Within HSE06, Ce on Si's site in diamond cubic Si (Fd-3m) (remark: not converged with the cell's size; a charge may not be stable; not checked against measurements) is found to have a 300 K emission peak width (FWHM) for capture of a VBM hole by the 0 charge state of 0.24 eV.

Within binary-encounter-Bethe (BEB) theory on G0W0 levels//ωB97X-D3(BJ), gaseous ClO2 (name: chlorine dioxide) (remark: not checked against measurements) is found to have an electron energy at the ionization cross section maximum of 93 eV.

The band of the O-H stretch of hydrogen-bonded OH bonded to Hf and Si (one mode per cell) at the reacting site before the step O-HfI3* + H2O → O-HfI2(OH)* + HI (earlier: HfI4 binds at O-H and loses I as HI) on α-cristobalite SiO₂(101) surface with 4.9 single silanol groups per nm² (1.6 nm² supercell) was studied in rev-vdW-DF2 (remark: not checked against measurements), where its absolute IR intensity A per cell (E-field perpendicular to the surface) equals 1.1 km/mol.

Within optB88-vdW//rev-vdW-DF2, bond cleavage in CH₃OH* to yield CH₃O* and H* on Ru(0001) with an acetylacetonate adlayer of 2.5 ligands nm⁻² (1.59 nm² cell, acac: acetylacetonate) (remark: not checked against measurements) is found to have a reaction energy at infinite separation of the adsorbed species of -0.53 eV.

Within r²SCAN, Se_As–Va_Ga in AsGa (most stable configuration of each charge state) is found to have a lowest eigenvalue of the elastic dipole tensor in charge state -2, with the Fermi level at the VBM (positive for lattice expansion) of -5.9 eV, an elastic dipole P_mid (intermediate eigenvalue, positive for outward expansion of the crystal), charge -2, EF = VBM of -5.9 eV and a maximum eigenvalue of the elastic dipole tensor Pij for q = -2 and EF = E_VBM (positive = expansive) of -5.3 eV.

TS1 for H₃O⁺ acid hydrolysis of the Ge-O bond in GeH(SiH₃)₂-OH, a SiGe cluster model, in water (3 further explicit waters, etchant at 1 mol/L, associative path; at this point: Ge-O forms and H transfer) was studied in B3LYP-D4/C-PCM, where its Ge-O bond distance (bond to the leaving group) equals 1.944 Å, its magnitude of the unstable-mode frequency equals 536 1/cm, its Ge-O distance (forming bond) equals 2.674 Å and its angle between the incoming and leaving groups at the reaction center equals 178 °.

Within DD-PBE0 on HSE06 geometries, Li on Ga's site next to P on N's site in wurtzite GaN (P63mc) (charge -1, spin 1/2, about C3v symmetry) is found to have a total spin population on the Ga atoms of 0.07 electrons, a total spin population on the Li atoms of 0.04 electrons, a total spin population on the N atoms of 0.40 electrons and a total spin population on the P atoms of 0.50 electrons.

CH3CCHC(CH2)O adsorbed on Ni/Si-terminated NiSi(010) (axes b < a < c) was studied in optB88-vdW//rev-vdW-DF2 (remark: the same calculation in rev-vdW-DF2 missed its lab check), where its formation energy w.r.t. CH₄(g) + H₂O(g) + H₂(g) equals 3.44 eV.

An O atom (neighbours Zn at 1.92 Å (which has 4 O), In at 2.06 Å (5 O), In at 2.18 Å (5 O), In at 2.59 Å (4 O); 3.6 Å from the defect) at an O vacancy (charge 0; the missing O was bonded to 2 In, 1 Ga and 1 Zn; nearest metals In at 1.7 Å, In at 1.9 Å, Zn at 2.6 Å, Ga at 3.2 Å and Ga at 3.3 Å) in non-crystalline In–Ga–Zn oxide with [In]:[Ga]:[Zn] = 5:1:3 (broadened by 1 eV, energy scale aligned to the experimental peak of ZnO) was studied in r²SCAN with half a core hole (remark: such values missed their lab check; a learned potential made the glass), where its oxygen K-edge XAS onset (0.25 Mb cross-section threshold) equals 530.50 eV, its O K-edge XAS centroid (528–548 eV) equals 538.55 eV, its O K-edge NEXAFS peak position (1st of 4) equals 533.9 eV, its O K-edge photoabsorption peak location (no. 2 of 4) equals 538.0 eV, its O K-edge absorption peak energy (3rd of 4 peaks) equals 540.3 eV and its E_peak (O K-edge XAS, peak 4 of 4) equals 545.5 eV.

Within binary-encounter-Bethe (BEB) theory on G0W0 levels//ωB97X-D3(BJ), gaseous SiCl2(NHMe2) (name: dichloro(dimethylamine)silicon) (remark: not checked against measurements) is found to have a total ionisation cross section σ_ion for 10 eV electrons of 0.429 Å², a total ionisation cross section σ_ion for 12 eV electrons of 1.29 Å², a total ionisation cross section σ_ion for 15 eV electrons of 3.68 Å², a total ionisation cross section σ_ion for 20 eV electrons of 8.09 Å², a total ionisation cross section σ_ion for 30 eV electrons of 14.2 Å² and a total ionisation cross section σ_ion for 50 eV electrons of 18.7 Å².

Within rev-vdW-DF2//r²SCAN+rVV10, the reaction O-Hf(C5H5)(NMe2)2* + H2O → O-Hf(C5H5)(NMe2)(OH)* + HNMe2 (co-reactant's ligand exchange; following O-H* + HfCp(NMe2)3 → O-Hf(C5H5)(NMe2)2* + HNMe2; the grafted Hf is bonded to one O of the surface) on a-Ta₂O₅ with 4.7 OH/nm² (surface cell area 1.27 nm²) (remark: r2SCAN+rVV10 missed its lab check on barriers; a higher saddle may lie on the way; a lower path may exist; one patch of a glass that a learned potential made; other bonds change too; the barrier may be largely the molecule's release from another site; the starting surface has a lower form) is found to have a reverse barrier from the adsorbed products of 0.85 eV.

Within r²SCAN+rVV10, wurtzite ZnO with Na on 16.7% of the cation sites and In on 16.7% of the cation sites (stress-free, one quasi-random Zn32Na8In8O48 cell, lowest unconstrained path found for polarization reversal in 48 formula units) is found to have a transition-state volume per cation of 24.38 Å³, an axial ratio c/a of the saddle-point configuration of 1.290 and a theoretical band-gap energy (at the transition state) of 0.7 eV.

One Kr atom in a-La₂Si₂O₇ was studied in rev-vdW-DF2 on r²SCAN+rVV10 geometries (remark: not checked against measurements; a learned potential made the glass; in some cells counted from a lower form of the glass), where its solution energy E_sol at the lowest-energy site (gas-phase reference, negative = bound, median over 5 simulation cells) equals 0.48 eV.

The reaction Ti-O + NH3 → Ti-NH2 + H-O of one molecule with one Ti-O bond in a-TiSi₂O₆ (at one 2.18 Å bond picked for a low product, with the attacked Ti bonded to 6 O, and the leaving O to 3 Ti at angles of 92° and 98° to the bond, with the molecule beside it, before it reacts) was studied in r²SCAN+rVV10 (remark: a learned potential made the glass; other bonds change too), where its atoms-in-molecules (AIM) charge on the Ti undergoing attack equals 2.28 e, its partial charge (Bader) on the leaving O equals -1.08 e, its Bader charge of the nitrogen from the molecule equals -1.25 e and its Bader charge q(H) of the transferred atom equals 0.46 e.

The point defect As_Ga in β-Ga₂O₃ (C2/m, no. 12) (Ga site type: 4 × O at mean 1.84 Å, spin polarization 0 μB at q = +2 and 1 μB at q = +1) was studied in HSE06 + one-dimensional multiphonon theory (remark: one charge is never the lowest (negative U); from an extrapolated curve; other routes probably dominate; such values missed their lab check badly, and real capture can be far faster), where its direct multiphonon-emission cross section for conduction-band electron capture at room temperature, q = +2 equals 4.4e-15 cm², its direct multiphonon-emission cross section for conduction-band electron capture at 150 K, q = +2 equals 2.9e-16 cm², its direct multiphonon-emission cross section for conduction-band electron capture at 450 K, q = +2 equals 2e-14 cm², its Cn (300 K, direct multiphonon capture, defect charge q = +2 before capture) equals 9.8e-08 cm³/s and its activation energy of the electron capture cross-section near 300 K, charge state +2 equals 0.11 eV.

Within rev-vdW-DF2, Sc-terminated ScSi(010) with subsurface interstitial N (with c < a < b, 1.7 nitrogen atoms per square nanometre, lowest-energy site from 2.15 to 4.3 Å beneath the surface) (remark: run without spin, though it may be magnetic) is found to have a maximum displacement of the host atoms of 0.22 Å and a host-lattice distortion energy E_dist of 0.45 eV.

low-density amorphous InGaZnO₄ (5.53 g/cm³) with one O atom replaced by Cl was studied in HSE06 (relaxed in HSE06) (remark: a learned potential made the glass; not checked against measurements; a lower hop is often missed; one hop doesn't show how mobile it is; the sites that gave a value needn't be typical), where its site-to-site standard deviation of the lowest single-hop migration barrier of Cl in charge state +1 equals 0.46 eV.

ruthenium at the Σ7 (321)[1̄11] symmetric tilt grain boundary in fcc iridium (solute swapped for an Ir atom 2.0 Å from the plane of the boundary, one per 0.83 nm² of boundary area) was studied in r²SCAN (remark: this method missed its lab check), where its dopant or impurity segregation energy, bulk Ir substitutional site as zero (negative if trapped) equals 0.04 eV.

The point defect Fe_Si in 4H-CSi (4H polytype, hexagonal silicon site, q = +2, 2 unpaired spins, without phonon-carrier scattering, defect density 1e20 cm⁻³, orientation-averaged) was studied in PBEsol (partly with r²SCAN force constants) + T-matrix and Boltzmann transport (remark: the same calculation in r2SCAN missed its lab check on dopants that give free carriers; the defect's scattering is probably a little low; leaves out scattering by the defect's spin or reorientation; from a small supercell, whose images affect the defect strongly; sensitive to a small gap between the defect's levels), where its lattice thermal conductivity κL at room temperature including only the force-constant perturbation of the defect equals 300 W m-1 K-1.

tetragonal (P42/nmc) HfO₂ co-doped with 6.25 at.% Y and 6.25 at.% P (cation basis) (0 GPa, Hf₂₈Y₂P₂O₆₄ quasirandom supercell, single configuration) was studied in r²SCAN (remark: the same calculation in r2SCAN+rVV10 missed its lab check; the tetragonal cell is distorted, and is tetragonal only on average), where its mean static relative permittivity at constant strain equals 30.7, its ε_min^S (static, smallest principal value) equals 22.5, its intermediate principal static κ at fixed strain equals 33.6 and its highest principal component of the static clamped-strain permittivity equals 36.1.

AlBr₃ adsorbate on D0₂₃-type ZrAl₃(110), Al termination was studied in r²SCAN+rVV10//rev-vdW-DF2 (remark: the same calculation in rev-vdW-DF2 missed its lab check), where its Ead (negative = bound) equals -2.46 eV and its E_f [reference phases: Al(s), HBr(g), H₂(g)] equals -5.59 eV.

Ti on Hf's site next to a vacancy of O in HfO2 (Pca21) (charge -1, spin 1/2, on the O site with 4 Hf at a mean 2.18 Å, about C1 symmetry, nucleus: Ti with 6 O at 1.99 to 2.56 Å, part of the defect and with the most spin) was studied in r²SCAN on HSE06 geometries (remark: transition-metal guests' couplings missed their lab check; much of the isotropic part may be the PAW potential's error; the electron may be partly the host's own; the orbital term is left out, and may be large; in a test radical the isotropic part was over 25% off the all-electron value), where its A_iso(⁴⁷Ti) equals 13.2 MHz.

The point defect K_Al in cubic AlSc (Pm3̄m, no. 221) was studied in RPBE on r²SCAN geometries (remark: not checked against measurements), where its defect formation energy of dissolved K, chemical potentials fixed by bulk K and bulk Al equals 4.36 eV.

Within optB88-vdW on rev-vdW-DF2 geometries, an ordered monolayer of the carboxylic acid C8H8O2 (R-COOH → RCOO* + ½ H2, R = benzyl) on bare Au(111) (3.43 molecules per nm², 1 per cell) (remark: not checked against measurements; noisy by about 0.05 eV; without the herringbone reconstruction) is found to have a work function Φ of the uncoated substrate of 5.47 eV.